Calculated properties

According to DFT-HSE06, Cu replacing Zn in cubic zinc telluride (net magnetization 1 μB (q = 0), 0 μB (q = -1)) has a mass-weighted displacement ΔQ between charge states 0 and -1 of 1.92 amu^½ Å and a largest shift in atomic position between the relaxed 0 and -1 charge states of 0.06 Å.
According to DFT-HSE06, N on Si's site next to Sn on Si's site in diamond cubic Si (Fd-3m) (net spin 1 μB at charge 0 and 0 μB at charge -1) has a mass-weighted displacement ΔQ between charge states 0 and -1 of 2.53 amu^½ Å and a largest shift in atomic position between the relaxed 0 and -1 charge states of 0.32 Å.
At the DD-r2SCAN level, the N–Si complex (N_O–Si_Ga) in monoclinic InGaZnO4 (indium gallium zinc oxide) (P2/m) (ordered-cation model, O site with local environment Ga×2, Zn×2, mean 2.03 Å, N↑ − N↓ equivalent to 1 μB at q = +1 and 0 μB at q = 0) shows a mass-weighted displacement ΔQ between charge states +1 and 0 of 3.97 amu^½ Å and a largest shift in atomic position between the relaxed +1 and 0 charge states of 0.34 Å.
At the HISS level, C on O's site in bixbyite In2O3 (Ia-3) (net spin 0 μB at charge +6 and 1 μB at charge +5) (remark: it has rearranged away from the named sites; one charge is never the lowest (negative U); an unsure charge correction) shows a mass-weighted displacement ΔQ between charge states +6 and +5 of 3.32 amu^½ Å and a largest shift in atomic position between the relaxed +6 and +5 charge states of 0.18 Å.